Calculated properties

Compound  Functional  Electrons' ionisation threshold [eV]
In$_{4}$AsP$_{3}$ (0.5 µm, 1e15 cm⁻³ doping)  golden-rule ionisation rates on PBE orbitals with energies matched to HSE06  3.53